Within r²SCAN+rVV10, V_N at a (21-30) 180° domain wall in wurtzite AlN (an IDB* with a kink every 2½ cells, whose step moves those kinks, at +2% biaxial strain across the polar axis, charge +1, one defect per 82 Å² of wall) (remark: not checked against measurements; uncorrected for its images' field, which can attract the wall) is found to have a defect-to-DW binding energy (positive means attraction) of 0.191 eV and a defect energy offset between the two domains, magnitude of 0.000 eV.
Within r2SCAN, a Zn atom (neighbours O at 1.98, 1.98, 2.01 and 2.09 Å; nearest metal Zn at 2.80 Å; 4.44 Å from the defect) at interstitial H (charge 0; as H on metal; nearest metals Zn at 1.7 Å, In at 2.2 Å, Zn at 2.5 Å, Ga at 2.8 Å and In at 3.1 Å) in low-density a-InGaZnO4 model with ρ = 5.24 g·cm⁻³ (remark: a learned potential made the glass; the structure isn't a minimum in HSE06; this form is never the stable one in HSE06) is found to have a s-orbital spin population in the atom's PAW sphere of -0.001 electrons, a p-orbital spin population in the atom's PAW sphere of 0.003 electrons and a d spin density integrated over the atom's PAW sphere of 0.008 electrons.
Within HSE06-D3(BJ)//r²SCAN+rVV10, the reaction Cl* + H* → HCl(g) (recombinative desorption) at two neighbouring atoms of a step's edge (Ge-Cl and Ge-H) on otherwise H-covered Si(001)-2×1 with unrebonded SB steps (4.73 nm² cell) (remark: not checked against measurements; a state with two lone dangling bonds may have a lower, spin-polarized form; its electronic state is in doubt) is found to have a reaction energy to the separated products of 2.44 eV and a ΔE_des of the gaseous product of 0.30 eV.
Within r2SCAN, Au2InGa2 [P6_3/mmc] (r2SCAN structure) is found to have an average carrier speed at the Fermi level of 10.9 ×10⁵ m/s.
Methoxo(methyl)bis(methylcyclopentadienyl)hafnium adsorbed on amorphous HfO2 with 6.7 OH/nm² (1.19 nm² cell) was studied in HSE06-D3(BJ)//r²SCAN+rVV10 (remark: not checked against measurements; one patch of a glass that a learned potential made), where its E_ads of the molecule (negative = bound) equals -1.86 eV.
gaseous S2Cl2 (name: disulfur dichloride) was studied in r²SCAN-D4//ωB97X-D3(BJ) (remark: this method's mean absolute error is over its lab check's limit), where its vertical ionization potential equals 9.68 eV and its adiabatic electron affinity equals 2.29 eV.
The reaction Si-Si + H2O → Si-OH + H-Si of one molecule with one Si-Si bond in silicon-rich hydrogenated amorphous silicon nitride (SiN:H) with 13% H (modelled as Si52N56H16) (mean over 3 typical bonds) was studied in rev-vdW-DF2 on r²SCAN+rVV10 geometries (remark: the same calculation in r2SCAN+rVV10 missed its lab check on reaction energies; the glass is a bond-switching model; many such bonds gave no path; at some sites the attacked bond doesn't fully break), where its ΔrE relative to the infinitely separated molecule and glass, negative if exoergic equals 0.19 eV.
Within r²SCAN+rVV10, a free-standing Hf0.5Zr0.5O2 slab (parent phase: tetragonal P42/nmc, orientation: (100), cation layers: 8) (indexed on a 3.6 × 3.6 × 5.2 Å cell, Hf and Zr in alternate planes, with 3 × (O replaced by NH) on each face per 37 Å² cell) (remark: not checked against measurements; it may have no barrier to the lower form; sensitive to the arrangement of H; only metastable; the k-mesh can miss a band edge) is found to have a mean ionization potential (IP) of the top and bottom surfaces of 4.74 eV, an electron affinity χ (two-surface average) of 0.96 eV and a computed bandgap energy (counting any surface states) of 3.77 eV.
polar orthorhombic (Pca21) ZrO2 with Sc on 6.25% of the cation sites and Nb on 6.25% of the cation sites (stress-free, one quasi-random Zr28Sc2Nb2O64 cell, uniform polarization reversal with the polar and spacer layers swapping roles) was studied in r²SCAN+rVV10, where its mean anion displacement between the two polarization states, relative to the cations equals 0.572 angstrom and its Z* of an anion averaged over its travel equals -1.98 e.
Within RPBE//rev-vdW-DF2, Ru(CH2C(CH)CH2)(C6H6) adsorbed on Ru(0001) precovered with 12.6 O per nm² (1.59 nm² cell) (remark: the same calculation in rev-vdW-DF2 missed its lab check on clean surfaces) is found to have a formation energy relative to Ru(s), CH4(g) and H2(g) of 15.71 eV and a change in adsorption energy relative to the clean surface (positive = weaker binding) of 3.77 eV.
F_O in amorphous In-Ga-Zn-O (In:Ga:Zn = 1:4:1) (at an O site originally bonded to Ga at 1.83 Å, Ga at 1.92 Å, Ga at 2.15 Å) was studied in DD-PBE0 (remark: a learned potential made the glass; not checked against measurements; one site in one model), where its trap depth Ec − Et (+/-) equals 0.07 eV.
The reaction [C8H17S]* + HfCl4 → Cl* + [C8H17S]HfCl3 at a full inhibitor layer of 1-octanethiol (bound by OctSH → C8H17S* + ½ H2; 6.1 per nm²) on clean Cu(111) surface (1.48 nm² cell, gas at 10 Pa) was studied in transition-state theory on r²SCAN+rVV10 (remark: not checked against measurements; from a constrained structure, not a true saddle; the final products' energy is unknown; with estimated vibrations), where its log10(r_net / s⁻¹) per site at 150 °C, competing reactions neglected equals -41.8, its log10(r_net / s⁻¹) per site at 250 °C, competing reactions neglected equals -33.8 and its log10(r_net / s⁻¹) per site at 350 °C, competing reactions neglected equals -28.3.
Within r²SCAN + T-matrix and Boltzmann transport, interstitial H in wurtzite ZnO [P63mc] (charge +1, no free-carrier scattering, 1e20 defects/cm³) (remark: this method missed its lab check on dopants that give free carriers; the defect's scattering is probably a little low; rough, as an atom is too loosely held to be harmonic) is found to have a lattice thermal conductivity perpendicular to the c axis at 300 K of 27.3 W/m-K and a lattice contribution to the thermal conductivity in the c direction at 300 K of 30.2 W/m-K.
Within r²SCAN ΔSCF on r²SCAN+rVV10 geometries, a C atom (bonded to 3 H and C; one of 6 alike) of gaseous triisopropoxyborane (B(OiPr)3) (isolated molecule) is found to have a binding energy Eb of the carbon 1s level with respect to the vacuum level on a scale anchored to one measured peak of 290.30 eV, a ΔBE(C 1s) vs. gas-phase CH4 (reference C bonded to 4 H) of -0.54 eV, a C 1s XPS shift due to initial-state effects, relative to C with 4 bonded H neighbors in CH4 vapor of 0.15 eV and a core-hole screening part of the C 1s CLS relative to C coordinated to 4 H in an isolated CH4 molecule of -0.69 eV.
the gas-phase reaction [GaCl2(NH2)]2 → 2 GaCl2(NH2) was studied in r²SCAN-D4//PBE0-D3(BJ) (remark: not checked against measurements), where its enthalpy of dissociation at 298 K equals 230.2 kJ/mol.
wurtzite AlN with 16.7% Sc on the cation sublattice ((0001) film at 0% biaxial strain, one quasi-random Al40Sc8N48 cell) was studied in r²SCAN+rVV10 (remark: this method missed its lab check), where its ε∞ (E ⊥ c) equals 4.59 and its optical dielectric constant along the c-axis equals 4.81.
Within ωB97X-D3(BJ), gaseous HfMeCl2 (name: dichloro(methyl)hafnium) is found to have a zero-point vibrational energy (ZPVE) of 0.976 eV, a lowest harmonic vibrational frequency of 31 cm^-1 and a maximum harmonic vibrational wavenumber of 3115 cm^-1.
Within r²SCAN with HSE06 band edges, Cl on Si's site in diamond cubic Si [Fd-3m] (in the growth that favours it most, with chemical potentials relative to the elements of -1.8 eV for Cl and 0 eV for Si) (remark: not checked against measurements) is found to have a ΔEf(q = +2) with the Fermi energy at the VBM of 3.51 eV, a ΔEf(q = +1) with the Fermi energy at the VBM of 3.71 eV, a ΔEf(q = 0) with the Fermi energy at the VBM of 4.51 eV, a ΔEf(q = -2) with the Fermi energy at the VBM of 7.30 eV and a defect formation energy with EF halfway between the VBM and CBM of 4.29 eV.
Within ωB97X-D3(BJ), gaseous Sb(NH2)2 (name: diamidoantimony) is found to have a Hirshfeld partial charge on antimony of 0.27 e, a Hirshfeld fragment charge of each amide (NH2) ligand of -0.13 e, an integrated spin density on the Sb atom (Hirshfeld partitioning) of 0.82 and a Hirshfeld spin population per amido ligand of 0.09.
solid Al(C4H10O)Cl3 (C4H10O has SMILES CCOCC) (molecular crystal, space group P21/c, 4 formula units per primitive cell) was studied in r²SCAN-D4//rev-vdW-DF2 (remark: the same calculation in rev-vdW-DF2 missed its lab check on differences between like compounds; melting and decomposition are ignored; this method overstates metal-organics' vapor pressures, on average over tenfold), where its log10 of the 25 °C saturation vapor pressure in Pa equals 0.4, its log10 of the 50 °C saturation vapor pressure in Pa equals 1.6, its log10 of the 100 °C saturation vapor pressure in Pa equals 3.4, its log10 of the 150 °C saturation vapor pressure in Pa equals 4.8 and its temperature at which the vapour pressure of the solid reaches 1 Torr equals 336 K.
Within HSE06, Si-site C complexed with H in the vicinity of the interface between SiO2 and basal-plane 4H-SiC (0.8 Å into the 4H-SiC from interface 1, the Si face, (0001), of 4H-SiC against SiO2) (remark: one site in one model; the passivant doesn't stay bonded at the defect) is found to have a net magnetic moment (spin only) in charge state +1 of 0.00 μ_B.
Within ωB97X-D3(BJ), gaseous HfCl(OMe)2⁺ (singlet, cation of: chlorodimethoxohafnium) is found to have a Hirshfeld partial charge on hafnium of 1.20 e, a Hirshfeld partial charge on chlorine of -0.11 e and a charge on each OCH3 ligand (Hirshfeld) of -0.04 e.
Within LC-ωPBE-D3(BJ)/SMD//B3LYP-D4, the aqueous oxidation of the Ge-Si bond of Ge(OSiH3)2(SiH3)-SiH3 (a cluster model of SiGe under its native oxide) by H2O2 (3 further explicit waters, etchant at 1 mol/L, multistep oxidation) (remark: this method missed its lab check; ωB97M-V's barriers for Ge and SiGe are far above those from measured etch rates) is found to have a Gibbs free energy barrier at 25 °C (largest rise from the reactants or any preceding minimum) of 114.1 kJ/mol and a lg(k/s⁻¹) per bond from Eyring theory at 25 °C and c(etchant) = 1 mol/L of -7.2.
Within HSE06, a N_i center in β-Ga2O3 [C2/m] (net spin 1 μB at charge 0 and 0 μB at charge -1, in a metastable form at charge -1) (remark: such values missed their lab check) is found to have a structural relaxation energy of the q = 0 state from the atomic positions of the q = -1 state of 1.36 eV, a Huang–Rhys factor on the q = 0 potential energy surface, starting from the q = -1 structure of 41, an accepting-mode phonon energy ħΩ for charge state 0, along the 0/-1 configuration coordinate of 28 meV, a structural relaxation energy of the q = -1 state from the atomic positions of the q = 0 state of 1.41 eV, a Huang–Rhys factor on the q = -1 potential energy surface, starting from the q = 0 structure of 37 and an accepting-mode phonon energy ħΩ for charge state -1, along the 0/-1 configuration coordinate of 34 meV.